First-principles data

TiFeB2 [P21/c] by DFT (r2SCAN) => average nearest-neighbor distance at the 7-coordinate Fe site 2.275 angstrom